{"formula": "Na₂TeO₄", "sg": "No. 121", "xc": "PBEsol", "wavenumber of the lowest-lying optical phonon at the Brillouin zone centre (negative if imaginary) [cm-1]": 110.4, "mean clamped-ion dielectric constant": 2.346, "n∞ (orientational average)": 1.532, "optical birefringence (extraordinary minus ordinary)": 0.018}